Task: estimate the DFT-PBEsol result for Nb5Al2C3 (space group R-3m) (+1.5% biaxial strain in the (0001) plane).
Answer: theoretical band gap 0.00 eV